- monoclinic Ga2S3 (Cc), (010) face, film 9.8 angstroms in thickness: HSE06@PBE E_vac − E_VBM 6.94 eV
- GaSb-I, (110) face, film 12.8 angstroms in thickness: PBE+D3(BJ) E_vac − E_VBM 4.46 eV [measured: ionisation energy 4.79 eV (single crystal, (110) face, 1x1 surface)]